Calculated properties

compound & space group & case & theory & remark & result \\
\hline
MgVO3 & Cmcm & As substituting for V, 1 in 6 & HSEsol & - & computed energy of the lowest unoccupied state relative to the highest occupied state 1.766 eV; M$_{tot}$ per cell 4 Bohr magnetons; maximum spin magnetic moment on a single atom 0.774 Bohr magnetons \\
CaRuP (calcium ruthenium phosphide) & P4/nmm & (101) slab, 10.4-Å-thick slab & r²SCAN & - & N(E) within ~0.2 eV of E$_F$ 0.668 states/eV per atom \\
Ba$_4$Nb$_3$O$_{10}$ (barium niobium oxide) & I4/mmm & neutral Ba-site vacancy (12-fold site), 34-atom host supercell & r²SCAN & - & mean outward relaxation of the nearest neighbours around the defect 0.023 Å; maximum displacement of a host atom from its unrelaxed position 0.135 Å \\
Sc-Co-Sn compound ScCoSn$_4$ & Fmmm & - & TPSS & - & N(E) within ~0.4 eV of E$_F$ 0.540 states/eV per atom \\
Ge2As2Te5 & P-3m1 & In substituting for Te (next to 3 As), 1 in 20 & HSE06 & - & computed energy of the lowest unoccupied state relative to the highest occupied state 0.000 eV \\
Ti-Ta-Nb compound TiTa$_2$Nb$_6$ & C2/m & (001) slab, 10.0-Å-thick slab & HSE06 & doubtful: it includes the strain energy of another functional's geometry & surface energy 2.74 J m⁻² \\
Sc-Cu-Sn compound Sc$_2$Cu$_2$Sn & Cmmm & (110) slab, 15.8-Å-thick slab & HISS & - & workfunction 3.28 eV \\
scheelite-type CaMoO4 & I41/a & Na substituting for Mo, 1 in 4 & r²SCAN & - & lattice parameter a 5.246 Å; lattice parameter c 11.64 Å; average distance from the dopant site to its 4 nearest neighbors 2.259 Å; lattice volume change on a per-atom basis 2.942 % \\
ordered ZrTiGe$_{0.5}$Si$_{0.5}$ & P4mm & neutral Ti-on-Zr antisite defect (next to 1 Ge and 4 Si), 24 atoms per supercell, pure elements as reference & PBEsol & - & defect formation energy 0.65 eV \\
MgCu2GeS3Se & Cm & - & HSE06 & - & computed E$_g$ 1.90 eV \\
GeOSc & - & (100) film, ca. 7 Å thick, in the ordered crystal's own setting, outermost Sc sites occupied by Bi & PBEsol & - & computed E$_g$ 0.00 eV \\
Ta5Pd & P4/mmm & - & r²SCAN & - & lattice parameter a 3.298 Å; lattice parameter c 9.658 Å; density ρ 15.99 g/cc; nearest-neighbor distance averaged over all atoms 2.824 Å; shortest interatomic distance d$_{min}$ 2.815 Å \\
Ga2AlAs3 & C2 & (100) surface, 18.0 Å film & r²SCAN & - & surface energy 0.81 J m⁻² \\
CrCuGeS$_4$ & C2/m & neutral Ge-site vacancy, 28-atom host supercell & PBE0 & - & computed energy of the lowest unoccupied state relative to the highest occupied state 0.000 eV \\
Pd-Ag compound Pd$_2$Ag$_5$ & C2/m & - & r²SCAN & - & N(E) within ~0.4 eV of E$_F$ 0.267 states/eV per atom \\
MnGaSn & I4/mmm & (001) surface, 12.2 Å film & PBEsol & - & workfunction 4.69 eV \\
PdSe6Cl2 & P21/c & P substituting for Se (site 1 of 3), 1 in 24 & LDA & - & M$_{tot}$ per cell 1 Bohr magnetons; maximum spin magnetic moment on a single atom 0.544 Bohr magnetons \\
Y7Rh3 & P63mc & Lu substituting for Y (site 1 of 3), 1 in 28 & r²SCAN & - & lattice parameter a 9.803 Å; lattice parameter c 6.228 Å; average distance from the dopant site to its 3 nearest neighbors 2.757 Å; lattice volume change on a per-atom basis -0.331 % \\
Sc-Pt-Ag compound Sc$_4$Pt$_2$Ag & R-3m & - & TM & - & N(E) within ~0.2 eV of E$_F$ 0.791 states/eV per atom \\
Rb$_2$NaMnF$_6$ (rubidium sodium manganese fluoride) & I4/mmm & - & LDA+U & - & maximum spin magnetic moment on a single atom 3.692 Bohr magnetons \\
Ba-Ca-Zn compound BaCaZn & C2/m & (010) slab, 8.8-Å-thick slab & PBEsol & - & surface energy 0.49 J m⁻² \\
ordered Rb$_{0.5}$K$_{0.5}$CuH$_2$ & F-43m & - & PBEsol & - & relative permittivity ε$_r$ (electronic contribution, averaged over directions) 5.582; directionally averaged long-wavelength refractive index 2.363; optical birefringence (extraordinary minus ordinary) 0.000 \\
BInP$_2$ & P3m1 & (11-20) slab, 3.6-Å-thick slab & r²SCAN & - & surface energy 0.07 J m⁻² \\
SrPuO$_4$ (strontium plutonium oxide) & R-3m & (11-20) slab, 5.8-Å-thick slab & PBEsol+SOC & doubtful: differences from other cells or methods may come from unequal k-meshes, smearings or other settings & N(E) within ~0.2 eV of E$_F$ 0.605 states/eV per atom; maximum spin magnetic moment on a single atom 2.838 Bohr magnetons; maximum absolute local orbital moment 1.785 Bohr magnetons \\
indium bismuthide & P-6m2 & Hg substitutional on In, site fraction 1/18 & r²SCAN & - & lattice parameter a 3.452 Å; lattice parameter c 5.793 Å; average distance from the dopant site to its 12 nearest neighbors 3.614 Å; lattice volume change on a per-atom basis 1.367 % \\
Sc4BBi2 & I4/mmm & (001) surface, 22.4 Å film & PBEsol & - & workfunction 3.05 eV \\
Fe-Co-Ni compound FeCo$_4$Ni$_8$ & C2/m & - & HSE06 & doubtful: it includes the strain energy of another functional's geometry & ΔH$_f$ -0.11 eV atom⁻¹ \\
MgCdZn2O4 & Pmm2 & neutral Zn vacancy, 32-atom cell & PBEsol & doubtful: the moment doesn't fit the electron count, so bands are partly filled on this k-mesh & M$_{tot}$ per cell 1.723 Bohr magnetons; maximum spin magnetic moment on a single atom 0.213 Bohr magnetons \\
ordered Ga$_{0.25}$Al$_{0.75}$P$_{0.5}$Sb$_{0.5}$ & Cm & (010) slab, 4.1-Å-thick slab & HISS & - & computed E$_g$ 2.57 eV \\
Ti-Co-Pd compound Ti$_2$Co$_2$Pd & P4/mbm & (100) slab, 10.1-Å-thick slab & PET-OMat-S (machine-learned potential) & - & surface energy 1.96 J m⁻² \\
Ba-Sr-Pd-Ga compound BaSrPdGa & R3m & (11-20) slab, 6.7-Å-thick slab & PBEsol & - & computed E$_g$ 0.00 eV \\
Sr-Ag-Sn compound Sr$_2$Ag$_6$Sn & P-3m1 & - & PET-MAD-S 1.6 (machine-learned potential) & - & B$_0$ 55 GPa \\